Calculated properties

r2SCAN+U gives LiMn2O3 (C2/m) a theoretical band gap of 0.00 eV.
DD-r2SCANH with spin-orbit coupling predicts that Ba2AuSb (Fm-3m) has a theoretical band gap of 1.04 eV.
r2SCAN+rVV10 gives TiSb2O7 (P21212) (no spin) a theoretical band gap of 1.49 eV.
DD-RSH-CAM with spin-orbit coupling gives Zn2Ti3O8 (P21) a theoretical band gap of 7.33 eV.